First-principles data

compound  symmetry  theory  directional harmonic mean hole mass ⟨1/mh*⟩⁻¹ [m_0]
cubic Mg4Te3Se  #215  GGA-PBEsol  0.416